| Crystal | Symmetry | System | Method | Result |
|---|---|---|---|---|
| KNaCdSnS4 | I-4 | (100) surface, 13.9 Å film | DFT-r2SCAN | ionization energy 6.27 eV |
| YPt3P | I4mm, No. 107 | (1 0 0) surface, film 7.9 angstroms in thickness | DFT-PBEsol | surface energy σ 1.71 J/m² |
| SrMgPdSi2 | I-4m2 | neutral Pd-on-Mg antisite, 25-atom cell | DFT-PBEsol | N(E) within ~0.4 eV of E_F 0.408 states/eV per atom |
| Cu2HgSnSTe3 | Cm | - | DFT-r2SCAN | cell parameter a 8.604 Å; cell length b 8.628 Å; unit-cell edge length c 7.347 Å |